Computed values

Li3Al2GaO6 [C2/m]
functional: GW (G0W0 from PBE)
theoretical band gap: 5.07 eV

CsGeBr2Cl [Cm]
functional: SCAN
remark: doubtful: it includes the strain energy of another functional's geometry
energy of formation: -1.43 eV per atom

galena (PbS), (001) face, 14.9 Å film
functional: WC
remark: doubtful: it includes the strain energy of another functional's geometry
surface energy: 0.33 J/m²

WMoS4 [P-6m2], Ta substituting for W, 1 in 4
functional: r²SCAN+D3(BJ)
substitution energy: -0.79 eV

Sn3PbO4 [P4mm]
functional: DFT-LDA
theoretical band gap: 0.18 eV

Au3Ti [I4/mmm]
functional: GGA-PBEsol
theoretical band gap: 0.00 eV

CdBaSbF(100) [P4/nmm], 7.0 Å film
functional: PBE+D3(BJ)
electron affinity: 2.75 eV

zinc-blende SiGe [F-43m], (110) surface, 15.9 Å film, hydrogen-capped
functional: HSE06@PBE
electron affinity: 3.29 eV